First-principles data

Within DFT-PBEsol, SnFeAgSe4 (Imma) is found to have a net magnetic moment of 0.14 μB/atom.
Li2MnSiTe4 (I-42m) was studied in DFT-PBEsol, where its net magnetic moment equals 0.62 μB/atom.
Within DFT (LDA), Fe2CuAuO4 (P-6m2) (-1.2% biaxial strain in the (0001) plane) is found to have a net magnetic moment of 0.76 μB/atom.
Co7Ti (P-6m2) was studied in BLYP (remark: doubtful), where its net magnetic moment equals 1.00 μB/atom.
Within N12, CrAgTe2 (Cm) (remark: not the ground state) is found to have a net magnetic moment of 0.00 μB/atom.
Al4Co5Ti (P4/mmm) (+3% uniaxial strain along [110]) was studied in DFT (LDA), where its net magnetic moment equals 0.01 μB/atom.
Within DFT-PBEsol, ZnNiO2 (Pmmm) is found to have a net magnetic moment of 0.00 μB/atom.
Co2EuSb2 (I4/mmm) was studied in PBEsol+SOC, where its net magnetic moment equals 1.65 μB/atom.
AuNiCr2 (P4/mmm) was studied in DFT (LDA), where its net magnetic moment equals 0.00 μB/atom.
Al3AgPr (I4mm) was studied in DFT-r2SCAN, where its net magnetic moment equals 0.45 μB/atom.
Within DFT-r2SCAN, Al5Mn2Sc (I4/mmm) (+1.6% biaxial strain in the (001) plane, other dimensions held) is found to have a net magnetic moment of 0.00 μB/atom.
CePd2Zn3 (P6/mmm) was studied in DFT-PBEsol, where its net magnetic moment equals 0.16 μB/atom.